Simulation summary

Within r²SCAN, Mg10Zn10W6ON24Te (#143) is found to have a formation enthalpy of -0.78 eV/atom.
ScTaO4 (#12) was studied in r²SCAN, where its formation enthalpy equals -3.45 eV/atom.
NaCdInI2Br2 (Pnma) was studied in r²SCAN, where its formation enthalpy equals -1.03 eV/atom.
Within r²SCAN, ZrNbSi3Se (#63) is found to have a formation enthalpy of -0.80 eV/atom.
Within r²SCAN, Ba4Ga6O13 (#217) is found to have a formation enthalpy of -2.44 eV/atom.
LiAgSiS3 (#4) (spin-paired calculation) was studied in r2SCAN+rVV10, where its formation enthalpy equals -0.80 eV/atom.
Within r²SCAN, YCu2Al3 (#191) is found to have a formation enthalpy of -0.48 eV/atom.
Ba8AgBi8Cl39 (#3) was studied in HSEsol, where its formation enthalpy equals -1.68 eV/atom.
In3AlP4 (#215) was studied in r2SCAN+rVV10, where its formation enthalpy equals -0.44 eV/atom.
Within r²SCAN, Na5In2SbTe4S4 (#3) is found to have a formation enthalpy of -0.80 eV/atom.
Within r²SCAN, Al (#6) (spin-paired calculation) is found to have a formation enthalpy of 0.07 eV/atom.
In the lab, In2O3 (C-M2O3 type, Ia-3) shows a formation enthalpy of -926 kJ/mol (298 K). Within r²SCAN, In2O3 (#148) is found to have a formation enthalpy of -1.81 eV/atom.